regular near-interface Si–Si bond in SiO2/Si0.75Ge0.25(001) (Si0.75Ge0.25 pseudomorphic to Si), 1.5 Å from interface 1 on the Si0.75Ge0.25 side, at a site with 1 O and 3 Si nearest neighbours / TASK (remark: one site in one model; shallow levels aren't counted) / defect charge q stable over the whole Si0.75Ge0.25 bandgap 0.00 e